First-principles data

O9 Pb3 Ti1 Zr2 (space group Pm) was studied in hybrid DFT (HSE06), where its calculated band gap equals 3.84 eV. C3 Si2 Sn1 (space group P3m1) was studied in vdW-DF2, where its density of states within about 0.2 eV of the Fermi level equals 0.149 states/eV per atom. Ga4 S1 Se1 Te2 (space group Cm) was studied in PBE+D3(BJ) (remark: without LO-TO splitting), where its highest zone-center phonon frequency equals 309 cm-1. As measured, GaAs (F-43m) has a shear modulus of 46.6 GPa, a Young's modulus of 118 GPa, a C11 of 118.8 GPa (single crystal, 293 K, ultrasonic), a C12 of 53.2 GPa and a C44 of 59.9 GPa (zincblende, single crystal, 77 K). Within PBEsol+D3(BJ), cubic GaAs is found to have a shear modulus (Hill average) of 44.12 GPa, a Young's modulus (Hill average) of 109.9 GPa, an elastic constant C11 of 112.1 GPa, an elastic constant C12 of 51.82 GPa and an elastic constant C44 of 56.95 GPa. Within HSE06@PBE, LiCaN (space group Pnma) (-2% biaxial strain in the (001) plane) is found to have a calculated smallest direct gap of 2.587 eV. Br2 I1 K3 (space group P-3m1) was studied in DFT (PBE), where its hole mass (harmonic mean over directions) equals 1.536 m_e, its shear modulus (Hill average) equals 6.82 GPa, its Young's modulus (Hill average) equals 17.28 GPa, its elastic constant C11 equals 20.87 GPa and its elastic constant C12 equals 7.02 GPa. Within DFT (PBEsol), a sheet of Hf1 Se4 V1 is found to have a density of states within about 0.2 eV of the Fermi level of 0.456 states/eV per atom, a spin polarisation near the Fermi level of 72.97 % and a largest spin moment on one atom of 1.134 μB. Within DFT (PBEsol), wurtzite BN (-0.75% isotropic strain within the (0001) plane) is found to have an energy relative to the unstrained cell of 2.326 meV/atom and a mean in-plane stress, positive in tension of -8.434 GPa. As1 Ga3 P2 (space group P3m1) (+2.25% [0001] uniaxial strain) was studied in DFT (PBEsol), where its volume equals 21.7 Å³/atom. As3 Ni5 Sr1 (space group Cmcm) was studied in DFT (PBE), where its net magnetic moment equals 0.00 μB/atom. Within PET-MAD-S 1.6+D3(BJ) (machine-learned potential), In3GaSe2S2 (space group P3m1) (+4.5% biaxial strain in the (0001) plane) is found to have a volume of 28.1 Å³/atom. As measured, O5 Ta2 (phase not stated) has a band gap of 4.0 eV (n-type). O5 Ta2 (space group Cmmm) (-1.5% [100] uniaxial strain) was studied in DFT (PBE), where its calculated band gap equals 2.23 eV. Within DFT (PBEsol), C1 Nb1 Si1 Ti1 (space group R3m) is found to have a density of states within about 0.2 eV of the Fermi level of 0.590 states/eV per atom and a mean Fermi velocity of 4.216 10⁵ m/s. Ga1 Nb1 O7 Sr3 (space group I4mm) (+1% isotropic strain within the (001) plane) was studied in DFT (PBEsol), where its lattice constant a equals 3.963 Å, its lattice constant c equals 20.69 Å, its density equals 5.494 g/cm³, its mean distance to the nearest neighbour equals 2.089 Å, its shortest distance from Ga to its first shell of neighbours equals 1.934 Å and its longest distance from Ga to its first shell of neighbours equals 1.991 Å. S3 Te1 Ti4 (space group P-6m2) (sheared by +1.5% between the [1-100] and [11-20] axes) was studied in DFT (r2SCAN), where its mean distance to the nearest neighbour equals 2.516 Å, its shortest distance from Ti to its first shell of neighbours equals 2.469 Å and its longest distance from Ti to its first shell of neighbours equals 2.777 Å. Au1 In1 Sb2 (space group R3m) was studied in PET-OMat-S (machine-learned potential) (remark: without LO-TO splitting), where its highest zone-center phonon frequency equals 151 cm-1.